Simulation summary

Within EAM (force field), PdAuCu3 in C2/c, monoclinic is found to have a lowest zone-center optical phonon frequency (negative if imaginary) of 48.71 1/cm.

Within DFT-HSE06, Hg4Zn3Te7 in R3m, rhombohedral (R3m order with 43% unlike pairs) (remark: doubtful: it includes the strain energy of another functional's geometry) is found to have an E_rel (reference: R3m ordering, 29% unlike pairs) of -0.405 meV atom⁻¹.

Ca2LaYCu2Se6 in Pm was studied in DFT-HSE06, where its calculated band gap equals 1.4 eV.

Within evGW0@r2SCAN, In4Ge4Te3S in Pm, monoclinic is found to have a calculated band gap of 0.6 eV.

Within DFT-r2SCAN, Sc2Se in P63mc, hexagonal (on the lattice of Sc2S) is found to have a mean nearest-neighbour distance of 2.624 Å and an average distance from the Se site to its 6 nearest neighbors of 2.625 Å.

Ru2Ir9Co in P4/mmm, tetragonal (-1.2% biaxial strain in the (001) plane) was studied in PET-OMat-S (machine-learned potential), where its V/N equals 14 Å³/atom.

Within DFT-PBEsol, Pb3ZrNb2O9 in Cm, monoclinic is found to have a D(E) averaged from about 0.4 eV below to about 0.4 eV above E_F of 0.324 states/eV per atom.

Within MACE-MPA-0 (machine-learned potential), Ru5Ga3 in Cmmm, orthorhombic is found to have a lowest zone-center optical phonon frequency (negative if imaginary) of -34.17 1/cm.

Within DFT-PBEsol, VPt3 in I4/mmm, tetragonal (on the lattice of VAg3) is found to have a mean nearest-neighbour distance of 2.843 Å and an average distance from the Pt site to its 12 nearest neighbors of 2.844 Å.

Within DFT-PBEsol, Ba3Y4O9 in R3, rhombohedral (-1% biaxial strain in the (10-10) plane) is found to have a V/N of 16 Å³/atom.

Within DFT-r2SCAN, Hf2TiIrO8 in C2/m, monoclinic (-4.5% biaxial strain in the (001) plane, other dimensions held) is found to have a magnetic moment per atom of 0.1 μ_B/atom.

Within optPBE-vdW, ScPd2Ga4 in R-3m, rhombohedral is found to have a calculated band gap of 0.0 eV.

CuTaF6 in C2/m, monoclinic was studied in DFT (LDA), where its calculated smallest direct gap equals 1.214 eV.

IrSiP in Pmn21, orthorhombic (+1.5% biaxial strain in the (010) plane, other dimensions held) was studied in DFT-PBEsol, where its E_strain equals 9.014 meV atom⁻¹ and its average in-plane normal stress (+ tensile, − compressive) equals 6.277 GPa.

Within DFT-PBEsol, Co2Pd in P-3m1 is found to have a D(E) averaged from about 0.2 eV below to about 0.2 eV above E_F of 0.843 states/eV per atom, a mean magnitude of the group velocity on the Fermi surface of 3.817 10⁵ m/s, a spin polarisation in the vicinity of the Fermi level of -60.22 % and a maximum atom-resolved spin moment of 1.751 Bohr magnetons.

Within LAK, In2MoO6 in I-42m, tetragonal is found to have a V/N of 13 Å³/atom.